- NbRuRhGa (F-43m): HSE06 hybrid DFT volume 15 Å³/atom
- gold indium copper antimonide AuIn2Cu2Sb (R-3m): PET-OMAD-S (machine-learned potential) elastic modulus C11 88.99 GPa, elastic modulus C12 94.90 GPa, elastic modulus C13 70.05 GPa, elastic modulus C33 82.46 GPa, elastic modulus C44 18.60 GPa
- niobium rhodium antimonide NbRhSb (F-43m): r2SCAN meta-GGA electronic density of states near the Fermi level (within about 0.2 eV) 1.429 states/eV per atom, Fermi velocity averaged over the Fermi surface 2.051 10⁵ m/s, Voigt–Reuss–Hill shear modulus 36.30 GPa, Hill-averaged Young's modulus 101.5 GPa, elastic modulus C11 215.0 GPa, elastic modulus C12 143.4 GPa
- MAX-phase niobium gallium carbide, -0.75% (0001) biaxial strain: mBEEF volume 14 Å³/atom
- yttrium aluminum oxide YAl3O6 (R3), +2.25% axial strain along [0001] at fixed cross-section: r2SCAN meta-GGA avg. NN distance rNN 1.911 Å, shortest Al–X distance (X in the first shell) 1.858 Å, first-shell Al bond distance (max.) 2.009 Å
- LuGeTe3 (P-31m): rVV10 electron effective mass 0.32 m_0
- magnesium tantalum vanadium arsenide Mg4TaVAs6 (Cm): WC (remark: doubtful: it includes the strain energy of another functional's geometry) formation energy per atom -0.2 eV/atom
- scandium iron oxide Sc3FeO (Pm-3m), -0.5% (111) biaxial strain: r2SCAN+rVV10 electronic density of states near the Fermi level (within about 0.2 eV) 0.932 states/eV per atom, spin polarization near the Fermi level 40.91 %, maximum local spin moment 2.852 μ_B, strain energy 0.529 meV/atom, mean in-plane stress σ∥ (positive = tensile) -1.119 GPa
- magnesium cadmium selenide MgCd3Se4 (R3m), keeping the MgCd3S4 lattice: HSE06 hybrid DFT calculated lowest direct band-gap energy E_dir 2.148 eV
- Ca2Mg3Pd2 (C2/m), +2% biaxial strain in the (001) plane: HSE06 hybrid DFT calculated energy band gap 0.0 eV
- PbGe4 (R3m), on the lattice of SnGe4: HSE06 hybrid DFT calculated energy band gap 0.0 eV
- cesium vanadium selenide CsVSe3 (C222_1): PET-OMat-S (machine-learned potential) (remark: without LO-TO splitting) top zone-centre optical mode 380 1/cm
- KBeSb (P-6m2): GW (G₀W₀@r2SCAN) calculated lowest direct band-gap energy E_dir 2.139 eV
- Ga3AlAs3Sb (Amm2): r2SCAN meta-GGA (remark: without LO-TO splitting) top zone-centre optical mode 339 1/cm
- AlB2N3 (Cm), -1% biaxial strain in the (001) plane: r2SCAN+rVV10 calculated lowest direct band-gap energy E_dir 3.878 eV
- Mg4LaAg intermetallic (P4/mmm), keeping the Mg4ScAg lattice: r2SCAN meta-GGA avg. NN distance rNN 2.946 Å, average La-site bond length (12 nearest neighbors) 3.351 Å